Simulation summary

ωB97X-D3(BJ) predicts that the gas-phase oxidative addition Ir(hfac)(CO) + HCl -> IrH(hfac)Cl(CO) (hfac = hexafluoroacetylacetonate) (hfac: hexafluoroacetylacetonate) has a Hirshfeld charge on the Ir in the product of 0.29 e.